Computed values

Formula  Symmetry  System  expt.  Method  Remark  Result
InGa₃Se₅(112̄3) surface  P3m1, No. 156  -  -  r2SCAN+rVV10  -  surface formation energy 0.62 J/m^2
actinium phosphide  P6₃/mmc, No. 194  -  -  r2SCAN  -  atomic volume 31.9 Å³ per atom
Hf₂TaC₃(103) surface  Immm, No. 71  -  -  r2SCAN  -  surface formation energy 1.76 J/m^2
Mg₁₁Al₆Ti₆O₃₂  R3̄m, No. 166  -  -  r2SCANh  -  theoretical minimum direct band gap 4.55 eV; D_calc 3.62 g cm⁻³; signed distance to the hull of all other phases (positive above) 56 meV atom⁻¹
AgAu₂Sc₂InO₆  C2/m, No. 12  -  -  G₀W₀@r2SCAN (with r2SCAN's spin-orbit coupling added)  -  theoretical direct bandgap E_g,dir (G0W0 with SOC) 2.01 eV; theoretical difference between the direct and fundamental band gaps (G0W0+SOC) 0.03 eV
CoRh₄Ge₂  P4/mmm, No. 123  -  -  r2SCAN  the magnetic order is undecided  maximum on-site magnetic moment 1.96 Bohr magnetons; saturation magnetization 0.00 T; magnitude of the spin polarisation P at the Fermi energy 0.00 %; magnetic energy difference ΔE = E_other − E_FM (lowest-energy other order) -2 meV per magnetic atom
bismuth uranate  P3̄m1, No. 164  -  -  r2SCAN  -  shear modulus μ 54 GPa; Young's modulus of elasticity 145 GPa
BaLuCuSe₃  Cmcm, No. 63  -  -  DD-r2SCANH with spin-orbit coupling  -  theoretical electronic band gap 1.99 eV
rhenium dinitride  P2₁/c, No. 14  -  -  r2SCAN  -  ΔH_f 0.75 eV/atom
AgAu₄(310) surface  I4/m, No. 87  -  -  r2SCAN  -  surface formation energy 1.04 J/m^2
AlWO₄(201̄) surface  C2/m, No. 12  slab: large  -  the study of adsorption in HSE06+D4 (starting from r2SCAN's structures)  -  E_ads of CO (HSE06+D4) -0.74 eV
RbCd₁₇Zn₁₇InSe₃₆  P1, No. 1  -  -  HSEsol  -  net spin moment 0.00 μB/atom
Ni8CrGe7Te8O48  C2  -  -  r2SCAN+U  -  D_calc 6.12 g cm⁻³; signed distance to the hull of all other phases (positive above) 41 meV atom⁻¹
NdPaO₄  Fd3̄m, No. 227  -  -  r2SCAN  -  shear modulus μ 87 GPa; Young's modulus of elasticity 229 GPa
Fe₃Si₄O₁₀(OH)₂  P1, No. 1  scheme: MBD-FI, parts: layers  -  HSE06 without dispersion (on r2SCAN+U+rVV10's structures)  -  HSE06 exfoliation energy without dispersion correction -2.8 meV/Å^2
Cu₄CdZnGe₂O₈  P1, No. 1  -  -  r2SCAN  -  D_calc 6.06 g cm⁻³; signed distance to the hull of all other phases (positive above) 136 meV atom⁻¹; atomization energy per atom 4.16 eV/atom
Sc₃Ti₂Si₃  P6₃/mcm, No. 193  -  -  r2SCAN  the magnetic order is undecided  maximum on-site magnetic moment 0.67 Bohr magnetons; saturation magnetization 0.17 T; magnitude of the spin polarisation P at the Fermi energy 14 %; magnetic energy difference ΔE = E_other − E_FM (lowest-energy other order) 0.0 meV per magnetic atom
Hf₅Ti₂N₈  Immm, No. 71  helium interstitial (Heᵢ)  -  r2SCAN  -  interstitial helium binding energy -0.75 eV; change in cell volume induced by one extra helium atom 1.5 Å^3; M_tot(host cell + one He atom) − M_tot(host cell) 0.00 Bohr magnetons
Hg₃Te₂Br₂  I2₁3, No. 199  -  -  r2SCAN+rVV10  with most of the surface rearranged  area-weighted mean surface energy from the Wulff construction 0.36 J/m^2; ECS flatness 1; degree of elongation of the equilibrium particle shape 1; Wulff shape sphericity Ψ 0.95; formation energy of a 5-nanometer particle -0.320 eV/atom
CoCuAl₂(111) surface  Cmme, No. 67  non-spin-polarized  -  r2SCAN  -  electron work function 4.35 eV
W₁₂FeAl  Cmmm, No. 65  -  -  r2SCAN  -  K_0 282 GPa
CaInN  P4/nmm, No. 129  wavelength: 633, thickness: 10  -  r2SCAN, from the optical spectrum  -  Drude plasma frequency 4.73 eV
Re4OsN  P-6m2  -  -  r2SCAN  -  ΔH_f -0.10 eV/atom
Be₄Se₃S  Pmn2₁, No. 31  -  -  HSE06  -  net spin moment 0.00 μB/atom
magnesium aluminate  Imma, No. 74  -  MgAl2O4 (spinel, Fd-3m): formation enthalpy = -3.404 eV/atom (298.15 K, activity-corrected Al-Mg melt equilibrium)  r2SCAN  -  ΔH_f -3.21 eV/atom
RbRu₂O₆  P6₃/mcm, No. 193  neutral oxygen vacancy (V_O)  -  r2SCAN  -  total magnetic moment change ΔM upon vacancy formation 0.07 Bohr magnetons
Ti₉N₇(12̄0) surface  P1̄, No. 2  -  -  r2SCAN  -  surface formation energy 1.63 J/m^2
La₂ON(101̄7) surface  R3̄m, No. 166  -  -  r2SCAN  -  surface formation energy 0.94 J/m^2
Bi₈In₃RuTa₄O₂₇F  P1, No. 1  -  -  HSE06  -  theoretical electronic band gap 1.57 eV
Li₉Pt₂Ir₈Te₂₀  P3̄m1, No. 164  -  -  r2SCAN+rVV10  -  ΔH_f -0.56 eV/atom
Nb5Si3  P63/mcm  -  Nb5Si3 (tetragonal, I4/mcm): formation enthalpy = -451.9 kJ/mol, or -0.5855 eV/atom (298 K)  r2SCAN  -  ΔH_f -0.63 eV/atom
NaHoTi₂O₆  Pmn2₁, No. 31  -  -  r2SCAN  -  hydrogenic donor binding energy 5.1 meV; hydrogenic donor radius 19.8 angstrom; static relative permittivity ε_r screening a point charge 74.8